Simulation summary

A sheet of HfZrS4 [C2/m] (2 layers) was studied in r2SCAN+rVV10, where its E$_{vac}$ − E$_{CBM}$ equals 5.32 eV.